SevenNet-0+D3(BJ) (machine-learned potential) predicts that wurtzite CdSe (under biaxial strain of +1.5% in the (0001) plane, other dimensions fixed) has an energy relative to the unstrained cell of 4.389 meV/atom and a mean in-plane stress, positive in tension of 1.568 GPa.
DFT-LDA predicts that SiGe in P63mc (-4.5% biaxial strain in the (0001) plane, other dimensions held) has an energy relative to the unstrained cell of 65.27 meV/atom and a mean in-plane stress, positive in tension of -12.36 GPa.
DFT (PBE) gives CuAu-ordered InGaSb2 in P-4m2 (+1.2% uniaxial strain along [100]) an energy relative to the unstrained cell of 0.835 meV/atom and a uniaxial stress, positive in tension of 0.684 GPa.
PET-OMat-S (machine-learned potential) gives Ta2As3P in Cm (uniaxial strain ∥ [001]: +2%, transverse dimensions constant) an energy relative to the unstrained cell of 5.369 meV/atom and a uniaxial stress, positive in tension of 4.634 GPa.
PET-OMat-S (machine-learned potential) predicts that BaCuB2O5 in C2 (+3% (001) biaxial strain) has an energy relative to the unstrained cell of 8.591 meV/atom and a mean in-plane stress, positive in tension of 3.369 GPa.
DFT (PBE) gives Li2FeCoP2 in P-4m2 (-1% biaxial strain in the (001) plane) an energy relative to the unstrained cell of 2.144 meV/atom and a mean in-plane stress, positive in tension of -2.474 GPa.
DFT (PBEsol) gives CdZnTi2O6 in R3 (+1% biaxial strain in the (0001) plane, other dimensions held) an energy relative to the unstrained cell of 2.826 meV/atom and a mean in-plane stress, positive in tension of 4.579 GPa.
DFT-LDA predicts that MgZn2S3 in P3m1 (+3% biaxial strain in the (0001) plane, other dimensions held) has an energy relative to the unstrained cell of 17.74 meV/atom and a mean in-plane stress, positive in tension of 4.764 GPa.
CHGNet 0.3.0 (machine-learned potential) predicts that InGaTe2 in I4/mcm (+1.2% biaxial strain in the (001) plane) has an energy relative to the unstrained cell of 0.398 meV/atom and a mean in-plane stress, positive in tension of 0.158 GPa.
GFN1-xTB (tight binding) predicts that Ge13Si3 in Cm (uniaxial [010] strain of -0.5%) has an energy relative to the unstrained cell of 0.190 meV/atom and a uniaxial stress, positive in tension of -0.497 GPa.
DFT (PBEsol) gives RbC8 in P6/mmm (+2% (0001) biaxial strain) (remark: doubtful) an energy relative to the unstrained cell of 19.87 meV/atom.
PET-OMat-S (machine-learned potential) predicts that Pb6S5Se in C2/m (+1.5% (100) biaxial strain) has an energy relative to the unstrained cell of 3.322 meV/atom and a mean in-plane stress, positive in tension of 1.275 GPa.